Compound & Space group & Theory & Result \\
\hline
Mg3In2Al & Cmmm & r2SCAN & resistivity times mean free path along worst axis 9.05 ×10⁻¹⁶ Ω m² \\
TmPdSn & Pnma, no. 62 & r2SCAN & states at the Fermi level 0.39 per eV per atom \\
CaPt2As2 & P4/nmm & r2SCAN & computed band gap with spin-orbit coupling 0.00 eV \\
CaCo$_4$As$_2$ & P4$_2$/mnm, no. 136 & r2SCAN & field gradient Vzz (Ca) -1.08 ×10²¹ V/m²; field gradient's asymmetry (Ca) 0.34; quadrupole coupling size (Ca) 1.07 MHz; highest NQR line (Ca) 0.226 MHz; field gradient Vzz (Co) 2.80 ×10²¹ V/m²; field gradient's asymmetry (Co) 0.21 \\
Ba$_2$AuIn & P2$_1$/m, no. 11 & r2SCAN & mean Bader charge (Ba) 1.15 e; mean Bader charge (Au) -1.35 e; mean Bader charge (In) -0.94 e \\
CaLa2B10O19 & C2 & r2SCAN & field gradient Vzz (Ca) -3.19 ×10²¹ V/m²; field gradient's asymmetry (Ca) 0.43; quadrupole coupling size (Ca) 3.15 MHz; highest NQR line (Ca) 0.662 MHz; field gradient Vzz (La) -9.99 ×10²¹ V/m²; field gradient's asymmetry (La) 0.42 \\
In3SbSe6 & P21/m & r2SCAN & r2SCAN gap without the coupling 0.79 eV \\
Rb3V2F7 & I4/mmm & r2SCAN+U & largest spin moment within a sphere 2.26 μB \\
Cs$_2$PbZrO$_4$ & Pmmn, no. 59 & r2SCAN & electrons per atom (filled shells, Zr 4d) 2.1; band centre from the valence band top (filled shells, Zr 4d) -2.16 eV; electrons per atom (filled shells, O 2p) 5.0; band centre from the valence band top (filled shells, O 2p) -1.52 eV \\
hexagonal K$_3$Bi & P6$_3$/mmc, no. 194 & HSE06 & computed least direct gap 0.54 eV; computed band gap with spin-orbit coupling 0.06 eV; computed least direct gap with spin-orbit coupling 0.06 eV \\
K2SnCl6 & P21/c & r2SCAN+rVV10 & electron density of states mass 0.69 m_e; effective density of conduction states at 300 K 1.4e+19 per cm³; distance to the next conduction band 0.70 eV; hole mass 3.3 m_e; hole density of states mass 8.1 m_e; effective density of valence states at 300 K 5.8e+20 per cm³ \\
α-RuP4 & P21/c & r2SCAN shifted to the HSE06 gap & refractive index at 589 nm (at 32° from a) 4.08; refractive index at 589 nm (at 42° from c) 4.36; refractive index at 589 nm (along b) 4.47 \\